We ran PBEsol on MnP-type FeAs (Pnma) (remark: doubtful) and found that its average DOS within approximately ±0.2 eV of the Fermi level is 0.336 states/eV per atom. We ran PBE on InGaZnO4 (R3m) (+0.8% biaxial strain in the (0001) plane) and found that its lattice parameter a is 3.383 Å, its length of lattice vector c is 25.91 Å, its mass per unit volume is 6.089 g/cc, its average nearest-neighbor distance ⟨d_NN⟩ is 2.012 Å, its shortest Zn–neighbor distance in the first coordination shell is 1.999 Å and its longest center-to-vertex distance in the Zn coordination polyhedron is 2.029 Å. Measurements on InGaZnO4 (amorphous) find a density of 5.9 g/cm³ (film, X-ray reflectivity). We ran LAK on Al3B3N5P (Amm2) (remark: doubtful: it includes the strain energy of another functional's geometry) and found that its ΔE_f is -0.62 eV per atom. When KCuCl3 (Pm-3m) is calculated with LAK, the ΔE_f is -1.45 eV per atom. In the lab, KCuCl3 (P21/c) shows a formation enthalpy of -667 kJ/mol (single crystal, 298.15 K).